Computed values

With r²SCAN on HSE06 geometries, we obtain for C on B's site next to O on N's site in BN [F-43m] (charge +1, spin 1/2, about C3v symmetry, nucleus: B with 4 N at 1.55 to 1.60 Å, 2.57 Å from the atom with the most spin, mean of 6 alike) (remark: in a test radical the isotropic part was over 25% off the all-electron value) an isotropic ¹¹B hyperfine coupling constant of 6.82 MHz and a b(¹¹B) (A∥ = a + 2b) of 1.41 MHz.